Simulation summary

formula  symmetry  method  CIELAB lightness L*  a* value  yellowness (b*)  chroma in the CIE L*a*b* colour space
rhombohedral Ca3Ni2Zn7  R-3m, rhombohedral  r²SCAN  83  -1  -2  2
rhombohedral Sc2RhAl3  R-3m, rhombohedral  r²SCAN  79  2  12  13
tetragonal Ta2WRh9  P4/mmm, tetragonal  r²SCAN  84  0.00  -1  1
orthorhombic CaAu3In3  Pmmn, orthorhombic  r²SCAN  83  6  -1  6
hexagonal Y2FeCo3  P6_3/mmc, hexagonal  r²SCAN  79  3  2  3
tetragonal Ca2Pt3CuSn4  P-4m2, tetragonal  r²SCAN  81  -1  13  13
orthorhombic RhPt2Zn  Cmmm, orthorhombic  r²SCAN  87  -1  7  7
YPtAsO  P4/nmm  r²SCAN  52  1  -21  21
tetragonal LaAuBi2  P4/nmm, tetragonal  r²SCAN+rVV10  82  0.00  2  2
tetragonal Hf4CuZn  P4/mmm, tetragonal  r²SCAN  77  -1  -1  1
monoclinic BaAuSb3  P2_1/m, monoclinic  r²SCAN+rVV10  78  1  -1  1
ScMgIrPd  P4mm  r²SCAN  82  0.00  17  17
hexagonal CaCuAu  P-6m2, hexagonal  r²SCAN  77  4  6  8
orthorhombic CuScGeTe3  Cmcm, orthorhombic  r²SCAN+rVV10  76  -1  2  2
monoclinic PdAuGa2  P2_1/m, monoclinic  r²SCAN  86  -2  6  6
CaMgZn17  R3m  r²SCAN  89  -1  -1  2
rhombohedral DyGa3  R-3m, rhombohedral  r²SCAN  86  0.00  1  1
La3Rh2Pt7  R-3m  r²SCAN  82  1  4  4
Sc4AsSeS2  P2/m  r²SCAN  54  7  -2  7
tetragonal LaNiAs2  P4/nmm, tetragonal  r²SCAN  75  -3  5  5
orthorhombic Y6SbS4  Cmcm, orthorhombic  r²SCAN  73  -1  19  19
trigonal La2NiPt3In2  P3m1, trigonal  r²SCAN  75  -1  4  4
tetragonal Ca2Rh4InAs3  P-4m2, tetragonal  r²SCAN  78  0.00  9  9
Cs2Tl2Te2Se  C2/m  r²SCAN+rVV10  64  16  19  25
tetragonal Zr6AgAl  I4/mmm, tetragonal  r²SCAN  79  4  4  6
Ta10Ga6B  P-31m  r²SCAN  78  -2  4  5
monoclinic Sr3Zn2Si2  C2/m, monoclinic  r²SCAN  71  1  1  1
tetragonal LaNiIn3  I4mm, tetragonal  r²SCAN  78  -1  2  2
hexagonal La3RhSn3Ge2  P-62m, hexagonal  r²SCAN  77  0.00  -1  1
trigonal ScZrPd2Zn2  P-3m1, trigonal  r²SCAN  78  -4  4  6
rhombohedral YAuAl4Si2  R-3m, rhombohedral  r²SCAN  77  -4  1  4
tetragonal SrIrAlSi2  I-4m2, tetragonal  r²SCAN  75  3  2  3